First-principles data

Q: What does GGA-PBEsol give for Be2Zn2Te3Se (Pm)?
A: The average distance from Te to its 4 nearest neighbors is 2.515 Å and the average distance from Se to its 4 nearest neighbors is 2.397 Å.

Q: What does r²SCAN give for ordered In$_3$Te$_{1.5}$Se$_{0.5}$S$_2$ (P1)?
A: The average distance from Te to its 4 nearest neighbors is 2.946 Å.

Q: What does HSE06 give for ordered Cd$_{0.6}$Zn$_{0.4}$Se$_{0.6}$Te$_{0.4}$ (Cm)?
A: The average distance from Te to its 4 nearest neighbors is 2.732 Å.

Task: estimate the HSE06 result for ordered Cs$_{0.5}$K$_{0.5}$NaTe$_{0.25}$Se$_{0.75}$ (Pm).
Answer: average distance from Te to its 4 nearest neighbors 3.081 Å and average distance from Se to its 4 nearest neighbors 2.974 Å

Task: estimate the GGA-PBEsol result for ordered Cd$_{0.6}$Zn$_{0.4}$Se$_{0.2}$Te$_{0.1}$S$_{0.7}$ (Pm).
Answer: average distance from Te to its 4 nearest neighbors 2.676 Å and average distance from S to its 4 nearest neighbors 2.454 Å

Task: estimate the HSE06 result for Cu4Si2TeSe5 (P1).
Answer: average distance from Te to its 4 nearest neighbors 2.525 Å

Task: estimate the HSE06 result for ordered Mg$_{0.25}$Cd$_{0.75}$Te$_{0.125}$S$_{0.125}$Se$_{0.75}$ (P1).
Answer: average distance from Te to its 4 nearest neighbors 2.779 Å

Q: What does r²SCAN give for CuHg2AlTe3Se (Pc)?
A: The average distance from Te to its 4 nearest neighbors is 2.725 Å and the average distance from Se to its 4 nearest neighbors is 2.580 Å.

Task: estimate the GGA-PBEsol result for Zn5Te2SSe2 (P1).
Answer: average distance from Te to its 4 nearest neighbors 2.607 Å

Task: estimate the HSE06 result for ordered Mg$_{0.25}$Cd$_{0.25}$Zn$_{0.5}$Te$_{0.375}$Se$_{0.625}$ (Pm).
Answer: average distance from Te to its 4 nearest neighbors 2.704 Å and average distance from Se to its 4 nearest neighbors 2.575 Å